First-principles data

formula & case & theory & remark & segregation energy at the most favorable site relative to the corresponding bulk NiSi site, negative if segregating [eV] \\
\hline
MnP-type NiSi (101) twin boundary with Mo in place of Ni & solute coverage 0.99 atoms/nm² & GGA-PBEsol & not checked against measurements; a lower structure may exist & -0.12 \\